Computed values

HSE06 predicts that monoclinic scandium(III) sulfide (Sc₂S₃) (C2/c, no. 15) has a theoretical minimum vertical gap between the valence and conduction bands of 2.08 eV and a bandgap calculated with spin–orbit coupling (SOC) of 1.92 eV. In experiments on Sc2S3 (Fddd), the band gap is 2.8 eV.

r2SCAN gives tetragonal Hf2 Ru1 Si2 (P4/mbm, no. 127) a shear elastic modulus of 99.2 GPa, a Young's modulus of 253 GPa, a Poisson's ratio ν of 0.28, a mass density of 10.6 g/cm3, a bulk modulus of 189 GPa and an A_U of 0.66.

r2SCAN predicts that tetragonal Al1 Fe5 Zn2 (I4/mmm, no. 139) has an average interband contribution to Im(ε) in the 800–2500 nm range of 50.

r2SCAN+rVV10 gives rhombohedral I2 Na1 Tl1 (R3̄m, no. 166) an electron effective mass m_n* (density of states) of 1.2 mₑ, a N_C (300 K) of 3.3e+19 cm^-3, a gap to the next-higher conduction band of 1.34 eV, a m_h* of 0.65 mₑ, a valence-band density-of-states effective mass of 0.73 mₑ and a N_v at room temperature of 1.6e+19 cm^-3.

r2SCAN+U predicts that tetragonal Ca2 F6 Ni1 (P4₂/mnm, no. 136) has an electric field gradient V_zz at Ca of 2.33 ×10²¹ V/m², an electric field gradient asymmetry η at the calcium nucleus of 0.16, a Ca quadrupolar coupling constant C_Q (absolute value) of 2.30 MHz, a position of the highest-frequency peak in the calcium NQR spectrum of 0.491 MHz, an electric field gradient V_zz at Ni of -0.72 ×10²¹ V/m² and an electric field gradient asymmetry η at the nickel nucleus of 0.35.

r2SCAN predicts that cubic Al1 Cu4 Hf1 (F4̄3m, no. 216) has a shortest Cu–Cu distance of 2.43 angstrom, a closest Cu–Al contact distance of 2.85 angstrom and a closest Hf–Cu contact distance of 2.85 angstrom.

r2SCAN gives SrAg8In3 (R3m) an electric field gradient V_zz at Sr of -1.43 ×10²¹ V/m², an electric field gradient asymmetry η at the strontium nucleus of 0.00, a Sr quadrupolar coupling constant C_Q (absolute value) of 10.6 MHz and a position of the highest-frequency peak in the strontium NQR spectrum of 1.76 MHz.

r2SCAN+rVV10 predicts that rhombohedral Ac1 K1 Po2 (R3̄m, no. 166) has a K 3p PDOS per atom integrated over occupied states of 6.0, a DOS-weighted average of E − E_VBM over occupied K 3p states of -13.62 eV, an Ac 6d PDOS per atom integrated over occupied states of 1.8, a DOS-weighted average of E − E_VBM over occupied Ac 6d states of -2.04 eV, an Ac 5f PDOS per atom integrated over occupied states of 0.4 and a DOS-weighted average of E − E_VBM over occupied Ac 5f states of -1.68 eV.